{"compound": "gaseous LaEt3", "system": "name: triethyllanthanum", "method": "ωB97X-D3(BJ)", "La Hirshfeld charge [e]": 0.74, "net charge on each ethyl moiety from Hirshfeld population analysis [e]": -0.25}
{"compound": "hexagonal TiB2 (titanium diboride)", "space_group": "P6/mmm", "system": "Sc impurity, rich limits set by the pure elements or spontaneous vacancies, ignoring other compounds", "method": "optB86b-vdW on r²SCAN geometries", "remark": "the same calculation in r2SCAN missed its lab check; may not be converged with the cell's size; this route is in doubt", "Ti-rich equilibrium activation enthalpy of diffusion via V_Ti, with its most stable site as the zero of energy [eV]": 11.33, "equilibrium activation energy Q for diffusion via Ti vacancies in the B-rich limit, measured from its lowest-energy site [eV]": 8.04}